Simulation summary

Compound	Case	Functional	Shortest nonbonded distance from O of the adsorbed species to S of the substrate surface [Å]
acetone adsorbed on a free monolayer of MoS2	adsorbed as the whole molecule, 0.72 per square nanometre	r2SCAN+rVV10	3.36